[DFT (PBEsol)] BiCaCdF (P4/nmm), Sn_Bi, substituted fraction x = 1/8: density of states within about 0.4 eV of the Fermi energy = 0.118 states/eV per atom
[r2SCAN+rVV10] HfN₃Ti₂ (P2/m), S_N (site 4 of 4), substituted fraction x = 1/12: density of states within about 0.4 eV of the Fermi energy = 0.395 states/eV per atom
[r2SCAN meta-GGA] La3Al11 (Immm), Hf substituting for La (site 1 of 2), 11.1% Hf: density of states within about 0.4 eV of the Fermi energy = 0.372 states/eV per atom
[r2SCAN meta-GGA] Ag5CuSn2 (Pm), Pb substituting for Sn (site 1 of 2), 25% Pb: density of states within about 0.4 eV of the Fermi energy = 0.252 states/eV per atom
[DFT (PBE)] layered LiO₂Ti, Bi_Ti, dopant: Bi, 25%: density of states within about 0.4 eV of the Fermi energy = 0.480 states/eV per atom
[rev-vdW-DF2] MoS₂Te₂Ti (P3m1), Sb_S (next to 3 Mo), substituted fraction x = 1/8: density of states within about 0.4 eV of the Fermi energy = 0.551 states/eV per atom
[r2SCAN meta-GGA] TiWCN (P3m1): density of states within about 0.4 eV of the Fermi energy = 0.164 states/eV per atom, spin polarization near the Fermi level = -10.34 %, largest on-site spin moment = 0.689 Bohr magnetons
[DFT (PBEsol)] Al6N5P (P3m1), neutral Li interstitial, 36-atom cell: density of states within about 0.4 eV of the Fermi energy = 0.140 states/eV per atom
[DFT (PBE)] LaZn₅ (P6/mmm): density of states within about 0.4 eV of the Fermi energy = 0.395 states/eV per atom
[DFT (PBEsol)] SnSi3Ge4 (P3m1), neutral Si vacancy (site 1 of 3), 32-atom cell: density of states within about 0.4 eV of the Fermi energy = 0.189 states/eV per atom
[DFT (PBEsol)] AlB₃P₂Sb₂ (Cmm2): density of states within about 0.4 eV of the Fermi energy = 0.078 states/eV per atom
[DFT-LDA] CMoNTi (P3m1), B_C (site 2 of 2), substituted fraction x = 1/8: density of states within about 0.4 eV of the Fermi energy = 0.518 states/eV per atom
[DFT (PBE)] WHfMoReSe8 (Pmm2): density of states within about 0.4 eV of the Fermi energy = 0.437 states/eV per atom, spin polarization near the Fermi level = 3.10 %
[r2SCAN meta-GGA] CN₂Ti₃ (C2/m), V_Ti⁰ (site 3 of 4), 36-atom host supercell: density of states within about 0.4 eV of the Fermi energy = 0.281 states/eV per atom
[r2SCAN meta-GGA] 3R-CaSi2 (R-3m), Sb substituting for Si, under -1.2% of biaxial strain in the (0001) plane, 3.12% Sb: density of states within about 0.4 eV of the Fermi energy = 0.209 states/eV per atom
[rev-vdW-DF2] S₄TaW (P6̄m2): density of states within about 0.4 eV of the Fermi energy = 0.332 states/eV per atom